Q: What does r2SCAN give for WAu4 (R-3m)?
A: The formation energy is 0.20 eV/atom.

Task: estimate the HSE06 result for ScZn2Si (P4/mmm) (remark: doubtful: it includes the strain energy of another functional's geometry).
Answer: formation energy -0.40 eV/atom

Task: estimate the r2SCAN result for GeSi2C2Sn (P3m1).
Answer: formation energy 0.45 eV/atom

Task: estimate the PBEsol result for NiPtCuAl (Pmmm).
Answer: formation energy -0.57 eV/atom

Q: What does PET-MAD-S 1.6 (machine-learned potential) give for Zr2CN (Pmmn)?
A: The formation energy is -1.58 eV/atom.

Task: estimate the SevenNet-l3i5 (machine-learned potential) result for HfNbInC (P-3m1).
Answer: formation energy -0.59 eV/atom

Task: estimate the HSE06 result for MoRuHg (I4mm).
Answer: formation energy 0.26 eV/atom

Q: What does PBEsol give for SrSnS3 (R-3c)?
A: The formation energy is -1.04 eV/atom.

Task: estimate the PET-OMat-S+D3(BJ) (machine-learned potential) result for CaAl2C2 (P-3m1).
Answer: formation energy -0.30 eV/atom

Task: estimate the SevenNet-l3i5 (machine-learned potential) result for LaCoNiGa5 (Imm2).
Answer: formation energy -0.51 eV/atom

Task: estimate the r2SCAN result for Ta2WSi6 (C222).
Answer: formation energy -0.38 eV/atom

Q: What does HSE06 give for ZnP2 (Pna2_1)?
A: The formation energy is -0.32 eV/atom.
When ZnP2 (phase not stated) is measured, the formation enthalpy is -24.3 kcal/mol (298 K).

Task: estimate the PBEsol result for Ag2CdGeS3Se (Cm).
Answer: formation energy -0.32 eV/atom

Q: What does r2SCAN give for InAl3AsSb3 (Amm2)?
A: The formation energy is -0.32 eV/atom.

Q: What does r2SCAN give for Ca2CdZn3Se6 (P3m1)?
A: The formation energy is -1.14 eV/atom.

Q: What does HSE06 give for RuCu2Al3 (P-3m1)?
A: The formation energy is -0.47 eV/atom.